Relaxed structures from a DFT study of these cases:
- Mg on Ga's site with added H near the interface of amorphous SiO2 on amorphous InGaZnO4
- Mg on Ga's site near the interface of amorphous SiO2 on amorphous InGaZnO4

They can include metastable forms and reference structures, such as a clean host or a free molecule. Learned potentials proposed many of the starting structures, and made any amorphous part.

A periodic cell (Ga19HIn20MgO150Si35Zn20), relaxed in HSE06:
246
Lattice="11 0 0 0 11 0 0 0 26.3236" pbc="T T T"
O 4.782 10.308 0.005
Si 9.323 10.049 0.087
O 7.632 9.942 0.162
O 9.765 0.525 0.373
O 6.731 1.877 0.375
O 4.659 3.744 0.539
O 1.564 7.481 0.525
Zn 8.861 2.129 0.583
Zn 0.444 5.782 0.618
Ga 6.297 0.145 0.711
O 2.189 2.5 0.728
O 2.168 10.458 0.82
In 5.394 5.78 0.888
O 9.534 6.03 0.987
O 6.642 7.441 1.12
O 9.999 9.028 1.179
In 8.619 7.576 1.867
Ga 0.957 8.685 1.938
Zn 2.997 3.867 2
In 1.95 1.001 2.21
O 9.076 3.159 2.186
O 1.065 4.711 2.211
O 6.093 10.744 2.468
O 4.345 5.378 2.661
Zn 4.668 9.352 2.73
O 2.766 8.438 2.836
Ga 10.7 3.575 2.88
O 6.024 2.784 3.134
O 0.018 7.453 3.097
O 0.802 10.225 3.137
O 0.481 1.977 3.327
O 3.562 10.923 3.339
Zn 7.907 2.439 3.513
O 3.16 2.522 3.471
Zn 3.705 6.961 3.744
O 8.191 8.486 3.666
Ga 5.584 4.45 3.753
Zn 7.448 10.246 3.84
In 5.09 1.173 4.017
O 7.039 5.547 3.972
Zn 0.803 5.866 3.966
O 8.626 0.738 4.238
Ga 2.307 9.825 4.154
O 5.185 8.174 4.259
O 10.351 4.49 4.495
In 10.7 0.555 4.653
In 9.983 8.119 4.781
Zn 6.87 7.346 4.851
O 2.479 6.101 4.965
Ga 2.621 2.186 5.209
O 6.194 10.835 5.254
O 1.812 0.535 5.423
O 4.809 4.48 5.422
O 7.358 2.966 5.481
In 8.316 4.867 5.524
O 2.751 8.989 5.692
O 10.617 9.779 5.736
O 4.324 1.854 5.945
O 8.634 6.91 5.86
Zn 5.069 9.31 5.977
O 0.267 6.947 6.058
Zn 10.922 3.608 6.23
O 10.193 1.798 6.309
O 1.939 3.546 6.315
Ga 3.258 4.953 6.303
In 8.004 1.126 6.362
Ga 1.984 7.489 6.472
Ga 5.71 3.378 6.672
O 6.2 7.911 6.976
O 9.581 4.698 7.248
In 2.068 10.457 7.267
O 6.813 4.7 7.44
O 3.241 6.426 7.432
Ga 10.055 6.562 7.449
O 8.219 10.387 7.458
O 6.205 1.732 7.623
Zn 10.103 9.72 7.62
O 4.265 10.144 7.611
Ga 4.541 0.953 7.721
O 4.091 3.897 7.905
Ga 7.543 8.736 7.934
O 1.548 8.566 8.046
Zn 5.184 6.796 8.234
O 2.782 1.28 8.253
Zn 10.472 1.63 8.321
O 9.245 8.025 8.279
O 8.57 2.112 8.449
Ga 2.462 3.067 8.477
O 0.374 10.922 8.458
Ga 8.067 3.926 8.561
O 0.413 6.094 8.717
O 0.636 3.204 8.862
Ga 6.899 1.431 9.409
In 2.129 7.089 9.424
Ga 10.774 4.659 9.649
O 4.16 7.809 9.569
O 6.854 9.053 9.642
O 5.062 0.743 9.73
Zn 4.969 4.178 9.786
O 8.966 4.891 9.842
In 4.79 9.69 9.84
O 6.724 3.252 9.925
Zn 0.91 9.824 10.087
O 5.925 5.94 10.225
O 3.229 3.139 10.277
O 3.178 5.759 10.627
O 2.82 10.215 10.799
O 7.655 0.699 10.917
Mg 7.789 6.021 10.896
O 10.259 10.475 10.862
In 3.115 1.219 10.968
In 8.373 9.622 10.953
O 1.256 8.139 11.116
O 0.44 5.053 11.348
Ga 4.603 6.769 11.251
O 9.72 2.598 11.506
Zn 2.295 4.33 11.51
O 8.913 7.472 11.607
In 7.705 2.701 11.804
Ga 10.527 0.981 11.886
O 1.235 1.692 11.988
O 4.709 8.511 12.069
In 10.976 6.989 12.291
O 5.723 2.624 12.437
O 7.492 4.807 12.561
Zn 10.633 3.88 12.658
In 2.629 8.956 12.739
O 7.495 9.546 12.853
O 3.575 1.213 13.028
H 8.274 5.037 13.094
O 4.449 5.736 13.056
O 9.883 0.096 13.444
O 2.079 6.922 13.412
O 2.331 4.226 13.461
Zn 8.444 7.96 13.517
Ga 5.709 9.23 13.54
Si 5.065 1.596 13.558
O 9.983 5.545 13.636
O 5.871 0.198 13.677
Zn 7.856 0.278 13.702
O 10.338 8.424 13.737
O 1.314 10.184 13.765
In 5.766 4.28 13.937
Si 3.003 5.676 13.89
In 1.883 2.096 14.006
O 8.191 2.175 14.01
O 10.829 2.743 14.195
Si 10.785 9.918 14.169
O 6.633 7.779 14.408
O 4.045 9.256 14.518
O 4.976 2.574 14.811
Si 9.426 2.588 15.001
Si 9.69 5.497 15.242
O 6.362 5.33 15.508
O 3.378 5.655 15.47
O 8.622 6.692 15.537
O 9.043 4.06 15.582
Si 6.973 6.772 15.647
O 10.336 10.064 15.733
O 2.059 2.056 15.977
O 0.026 5.701 16.105
Si 4.015 9.728 16.084
O 9.66 1.574 16.228
O 5.355 10.6 16.299
O 2.713 10.57 16.492
O 7.862 10.781 16.511
Si 9.463 0.035 16.675
Si 3.547 5.14 17.004
Si 2.434 1.044 17.139
O 4.385 3.787 17.07
O 6.567 7.437 17.05
O 4.142 8.492 17.098
Si 6.475 0.206 17.266
O 6.276 1.806 17.387
O 2.053 4.942 17.609
Si 0.55 5.526 17.618
Si 4.935 2.558 17.933
Si 5.181 7.539 17.878
O 3.752 1.462 18
O 4.378 6.151 17.96
O 1.243 0.954 18.223
O 9.899 10.788 18.199
O 0.558 7.01 18.268
O 10.556 4.571 18.474
O 6.415 10.576 18.753
Si 10.902 0.729 19.058
O 10.063 2.091 19.291
O 5.672 8.115 19.317
O 5.336 3.11 19.406
O 2.584 8.132 19.605
Si 1.144 7.398 19.709
Si 10.325 3.604 19.75
Si 5.828 9.629 19.912
O 4.311 9.989 20.366
O 0.264 0.045 20.465
O 3.111 4.002 20.457
O 0.148 8.409 20.479
O 1.349 6.046 20.555
O 0.643 3.548 20.666
Si 4.696 3.853 20.668
O 9.105 4.131 20.695
O 5.241 5.369 20.855
Si 3.309 8.836 20.877
Si 1.766 4.593 21.092
O 6.709 9.768 21.248
Si 0.586 9.728 21.325
O 4.036 7.666 21.744
O 2.15 9.577 21.721
O 4.986 3.004 22.008
Si 4.996 6.407 22.067
Si 8.826 3.954 22.278
O 6.464 6.941 22.426
O 7.559 2.998 22.52
O 1.898 4.738 22.687
O 10.8 9.806 22.709
O 8.886 8.013 22.829
Si 6.74 10.347 22.778
O 6.071 0.817 22.867
Si 6.121 2.414 22.983
O 10.166 3.425 23.005
O 8.521 5.388 23.021
O 8.318 10.575 23.105
Si 7.84 6.861 23.219
O 4.35 5.563 23.316
Si 9.418 9.443 23.407
O 6.077 9.344 23.829
Si 2.903 5.068 23.892
O 5.792 2.883 24.498
Si 10.575 3.443 24.578
O 2.357 6.357 24.72
O 0.743 2.36 24.834
O 2.958 3.706 24.779
O 7.576 6.906 24.825
O 9.691 9.364 24.987
O 2.995 0.93 25.108
O 2.833 9.091 25.081
O 10.899 4.931 25.178
O 9.143 3.172 25.323
Si 2.255 2.372 25.433
In 8.709 5.259 25.632
In 6.185 8.444 25.627
Si 2.753 7.581 25.707
Si 3.177 10.487 25.884
Si 5.963 3.199 26.073
O 4.307 7.274 26.173
O 6.887 4.539 26.303

A periodic cell (Ga19HIn20MgO150Si35Zn20), relaxed in HSE06:
246
Lattice="11 0 0 0 11 0 0 0 26.3236" pbc="T T T"
O 4.761 10.327 0.004
Si 9.316 10.088 0.088
O 7.625 9.977 0.17
O 9.756 0.56 0.407
O 6.714 1.911 0.394
O 4.645 3.776 0.548
O 1.551 7.501 0.514
Zn 8.842 2.162 0.58
Zn 0.437 5.808 0.585
Ga 6.276 0.172 0.7
O 2.165 2.51 0.704
O 2.14 10.465 0.797
In 5.393 5.812 0.916
O 9.531 6.056 0.983
O 6.646 7.468 1.114
O 10 9.051 1.158
In 8.621 7.609 1.861
Ga 0.922 8.718 1.912
Zn 2.994 3.88 1.963
In 1.899 1.013 2.178
O 9.055 3.228 2.171
O 1.053 4.738 2.187
O 6.043 10.798 2.459
O 4.312 5.415 2.671
Zn 4.606 9.398 2.695
O 2.711 8.468 2.829
Ga 10.693 3.609 2.855
O 10.976 7.481 3.087
O 0.74 10.254 3.107
O 5.999 2.848 3.179
O 0.443 2.005 3.304
O 3.506 10.943 3.328
O 3.124 2.533 3.42
Zn 7.861 2.508 3.468
O 8.178 8.579 3.626
Zn 3.658 7.004 3.744
Ga 5.55 4.515 3.785
Zn 7.419 10.325 3.819
O 7.01 5.619 3.897
Zn 0.8 5.901 3.909
In 5.026 1.216 3.989
Ga 2.235 9.861 4.143
O 8.555 0.856 4.234
O 5.139 8.232 4.228
O 10.358 4.521 4.486
In 10.631 0.618 4.643
Zn 6.852 7.426 4.793
In 9.963 8.17 4.77
O 2.422 6.139 4.955
Ga 2.542 2.188 5.149
O 6.18 10.923 5.241
In 8.418 4.966 5.347
O 1.727 0.544 5.375
O 4.766 4.572 5.453
O 7.307 3.187 5.593
O 2.638 9.017 5.688
O 10.529 9.847 5.72
O 8.585 6.977 5.781
O 4.238 1.867 5.879
Zn 5.078 9.37 5.925
O 0.223 7.02 6.105
O 1.833 3.557 6.202
O 10.093 1.836 6.314
Zn 10.84 3.634 6.333
Ga 3.138 4.929 6.269
In 7.916 1.242 6.361
Ga 1.946 7.517 6.506
Ga 5.67 3.525 6.729
O 6.212 7.978 6.883
O 9.44 4.81 7.249
In 1.99 10.466 7.236
O 3.205 6.414 7.398
Ga 10.07 6.605 7.515
O 4.261 10.142 7.544
O 8.12 10.48 7.48
Ga 4.5 0.966 7.629
O 6.114 1.852 7.59
Zn 10.002 9.825 7.592
O 6.495 4.939 7.722
O 3.925 3.869 7.875
Ga 7.518 8.776 7.902
Zn 5.24 6.638 7.955
O 2.735 1.236 8.138
O 9.234 8.09 8.236
O 1.641 8.58 8.157
Zn 10.328 1.63 8.354
O 8.459 2.258 8.427
O 0.307 10.948 8.432
Ga 2.362 2.972 8.47
Ga 7.944 4.085 8.633
O 0.544 3.215 8.729
O 0.482 6.088 8.725
Ga 6.829 1.492 9.393
In 2.321 6.979 9.422
O 4.372 7.631 9.491
O 5.048 0.702 9.644
O 6.874 8.976 9.646
Ga 10.806 4.656 9.657
In 4.76 9.619 9.7
Zn 4.795 4.021 9.779
O 6.603 3.333 9.925
O 9.011 4.886 9.899
Zn 0.966 9.688 10.014
O 3.1 2.996 10.251
H 6.61 7.389 10.297
O 3.58 5.528 10.57
O 6.449 6.521 10.735
O 2.882 10.153 10.738
O 7.702 0.675 10.783
In 8.434 9.608 10.935
O 10.358 10.378 10.868
In 3.221 1.131 11.075
O 1.445 8.012 11.097
O 0.559 4.981 11.323
Mg 8.141 5.832 11.367
Ga 4.754 6.722 11.437
O 9.759 2.491 11.479
Zn 2.381 4.28 11.534
O 9.142 7.471 11.675
In 7.713 2.605 11.837
Ga 10.608 0.903 11.891
O 1.309 1.605 12.016
O 4.717 8.504 12.097
O 5.671 2.317 12.247
In 0.147 6.961 12.359
Zn 10.567 3.843 12.62
O 7.559 4.519 12.637
In 2.709 8.937 12.777
O 7.567 9.5 12.823
O 4.579 5.703 13.115
O 3.6 1.07 13.152
O 9.954 0.016 13.446
O 2.209 6.853 13.387
Si 5.131 1.5 13.542
O 2.468 4.166 13.468
Zn 8.567 7.957 13.547
O 10.202 5.518 13.627
Ga 5.764 9.188 13.56
O 5.933 0.101 13.758
Zn 7.923 0.172 13.797
O 10.471 8.37 13.833
O 1.399 10.156 13.796
Si 3.122 5.614 13.919
In 1.908 2.056 14.026
O 8.235 2.051 14.047
In 6.033 4.237 13.965
O 10.862 2.693 14.165
Si 10.873 9.883 14.213
O 6.71 7.78 14.42
O 4.095 9.188 14.564
O 5.168 2.559 14.735
Si 9.47 2.545 14.992
Si 9.763 5.453 15.187
O 9.081 4.03 15.523
O 3.416 5.644 15.504
O 8.679 6.644 15.461
O 6.342 5.357 15.588
Si 7.036 6.763 15.656
O 10.408 10.071 15.769
O 2.122 2.007 15.995
O 0.062 5.654 16.114
Si 4.064 9.68 16.12
O 9.73 1.575 16.256
O 5.386 10.578 16.335
O 2.755 10.512 16.54
O 7.91 10.785 16.497
Si 9.513 0.037 16.695
Si 3.611 5.122 17.028
O 4.394 3.731 17.066
O 6.675 7.456 17.067
O 4.217 8.448 17.138
Si 2.475 0.996 17.164
Si 6.521 0.188 17.276
O 6.307 1.784 17.417
O 2.112 4.974 17.648
Si 0.592 5.519 17.622
Si 5.282 7.503 17.893
O 3.785 1.421 18.035
Si 4.958 2.527 17.953
O 4.495 6.102 17.973
O 1.27 0.925 18.237
O 9.914 10.784 18.227
O 0.561 7.01 18.263
O 10.604 4.561 18.483
O 6.487 10.543 18.759
Si 10.926 0.726 19.074
O 10.091 2.091 19.3
O 5.748 8.079 19.344
O 5.346 3.103 19.422
O 2.595 8.119 19.593
Si 1.146 7.403 19.701
Si 10.35 3.603 19.756
Si 5.874 9.605 19.912
O 4.346 9.961 20.332
O 0.283 0.061 20.492
O 3.124 4.039 20.453
O 0.163 8.427 20.472
O 1.333 6.056 20.562
O 0.657 3.548 20.69
Si 4.703 3.857 20.674
O 9.115 4.136 20.681
O 5.28 5.359 20.877
Si 3.329 8.827 20.855
Si 1.773 4.61 21.094
Si 0.614 9.734 21.329
O 6.726 9.777 21.263
O 4.042 7.656 21.734
O 2.182 9.582 21.705
O 4.961 3.004 22.02
Si 5.012 6.411 22.071
Si 8.819 3.979 22.261
O 6.468 6.973 22.435
O 7.539 3.042 22.513
O 1.911 4.758 22.689
O 10.837 9.802 22.721
O 8.896 8.043 22.835
Si 6.765 10.373 22.78
O 6.089 0.839 22.877
Si 6.114 2.436 22.987
O 10.148 3.437 22.997
O 8.53 5.418 23.001
O 8.347 10.611 23.085
Si 7.852 6.887 23.214
O 4.367 5.574 23.327
Si 9.437 9.473 23.402
O 6.109 9.378 23.844
Si 2.917 5.076 23.891
O 5.787 2.902 24.507
Si 10.56 3.461 24.565
O 2.368 6.354 24.735
O 0.727 2.376 24.814
O 2.961 3.706 24.769
O 7.587 6.925 24.822
O 9.689 9.419 24.985
O 2.976 0.935 25.089
O 2.83 9.096 25.067
O 10.886 4.948 25.165
O 9.13 3.193 25.318
Si 2.239 2.379 25.41
In 8.698 5.279 25.634
In 6.191 8.457 25.625
Si 2.752 7.592 25.707
Si 3.159 10.496 25.867
Si 5.949 3.23 26.078
O 4.304 7.299 26.189
O 6.873 4.567 26.311
